monoclinic BeOs₂V₄Si (C2); DFT-r2SCAN; net spin moment: 0.00 μB/atom
LiCoGe (P4/nmm); DFT-PBE; net spin moment: 0.00 μB/atom
tetragonal Ga₂PdS₄ (P4₂/mnm); r2SCAN+rVV10; net spin moment: 0.00 μB/atom
orthorhombic Ni₅FeGdSi₄ (Amm2); DFT-r2SCAN; net spin moment: 0.00 μB/atom
trigonal NiTeSe (P3m1); r2SCAN+rVV10; net spin moment: 0.00 μB/atom
trigonal Zn₂Cu₂Eu₃P₄ (P3̄m1); DFT-r2SCAN; net spin moment: 1.91 μB/atom
hexagonal LuPbRbF₆ (P6̄); DFT-r2SCAN; net spin moment: 0.00 μB/atom
monoclinic HgIO₃ (C2/m); DFT-HSE06; net spin moment: 0.00 μB/atom